Simulation summary

crystal & symmetry & theory & calculated band gap [eV] & experiment \\
\hline
Tc$_3$SnAs$_6$ & Cmce & hybrid DFT (HSE06) & 0.96 & - \\
Sn$_6$SiO$_8$ & F$\bar{4}$3m & G0W0 with spin-orbit coupling & 2.88 & - \\
KIrSeS & P3m1 & hybrid DFT (HSE06) & 2.19 & - \\
YTeCl & Pmmn & hybrid DFT (HSE06) & 1.92 & - \\
HgGe(BO$_3$)$_2$ & R$\bar{3}$ & hybrid DFT (HSE06) & 3.92 & - \\
wurtzite LiBr & P63mc & DFT (r2SCAN) & 5.64 & LiBr (rock salt, Fm-3m): band gap = 7.6 eV (mostly low-temperature values) \\
TlYSe2 & R-3m & evGW0 & 2.23 & - \\
Ca$_2$AsI & R$\bar{3}$m & hybrid DFT (HSE06) & 2.18 & - \\